| Formula | System | Functional | Remark | ⁶⁷Zn Fermi contact parameter a [MHz] | ⁶⁷Zn dipolar hyperfine coupling T (A∥ = a_iso + 2T) [MHz] |
|---|---|---|---|---|---|
| wurtzite ZnO | Na–S complex (Na_Zn–S_O), charge 0, spin 1/2, about C3v symmetry, nucleus: Zn with 3 O at 1.93 to 1.96 Å and 1 S at 2.28 Å, 2.28 Å from the atom with the most spin, mean of 3 alike | PBEsol on HSE06 geometries | this charge is never the stable one; not a gapped ground state in this method; the isotropic part lacks core polarization | -6.69 | -1.10 |